{"formula": "Ga₁₂Bi₂Sr₆O₂₇", "sg": "No. 146", "xc": "r2SCAN", "calculated bandgap [eV]": 3.62}
{"formula": "PdLiNaF₅", "sg": "No. 15", "xc": "HSE06", "calculated bandgap [eV]": 2.83}
{"formula": "ordered Ba₀.₇₅Sr₀.₂₅C₂O₄", "sg": "No. 1", "xc": "HSE06", "calculated bandgap [eV]": 5.02}
{"formula": "Mn₂AgGeTe₄", "sg": "No. 121", "xc": "r2SCAN+rVV10", "calculated bandgap [eV]": 0.00}
{"formula": "C₈H₈CuN₁₄O₄", "sg": "No. 14", "xc": "r2SCAN+rVV10", "calculated bandgap [eV]": 2.02}
{"formula": "HfNiZnO₄", "sg": "No. 74", "xc": "HSE06", "calculated bandgap [eV]": 4.16}
{"formula": "ordered Hf₀.₇₅Ti₀.₂₅As₀.₅P₀.₅", "sg": "No. 156", "xc": "r2SCAN", "calculated bandgap [eV]": 0.00}
{"formula": "SiBr2Cl2", "sg": "C2/c", "xc": "HSE06", "calculated bandgap [eV]": 5.79}
{"formula": "Ba3PbUS6", "sg": "R-3c", "xc": "HSE06", "calculated bandgap [eV]": 2.53}
{"formula": "LaMg2Cu2Ge2", "sg": "R-3m", "xc": "r2SCAN", "calculated bandgap [eV]": 0.00}
{"formula": "CrRaN₂", "sg": "No. 64", "xc": "HSE06", "calculated bandgap [eV]": 0.57}
{"formula": "C3H14Cl5N", "sg": "Cc", "xc": "r2SCAN+rVV10", "calculated bandgap [eV]": 6.35}
{"formula": "Cr₄InMnS₈", "sg": "No. 216", "xc": "HSE06", "calculated bandgap [eV]": 0.00}
{"formula": "C₁₆H₃₈Cl₂CuN₆O₈", "sg": "No. 2", "xc": "HSE06", "calculated bandgap [eV]": 3.69}
{"formula": "UNi₂Rb₂S₄", "sg": "No. 12", "xc": "HSE06", "calculated bandgap [eV]": 1.39}
{"formula": "Ni₄TmP₂", "sg": "No. 136", "xc": "r2SCAN", "remark": "4f levels left out", "calculated bandgap [eV]": 0.00}